With HSE06 on r2SCAN geometries, we obtain for an In atom (bonded to 5 O; 3.40 Å from the defect) at an O vacancy holding one H (charge +1; as H on metal; the missing O was bonded to 2 In and 1 Ga; nearest metals Ga at 1.8 Å, In at 2.3 Å, In at 2.4 Å, Ga at 3.3 Å and In at 3.4 Å) in low-density amorphous InGaZnO₄ (5.24 g/cm³) (remark: such values missed their lab check, which had only other elements; a learned potential made the glass; the sign means little, as η is near 1) a quadrupole coupling C_Q of ¹¹⁵In of -163 MHz.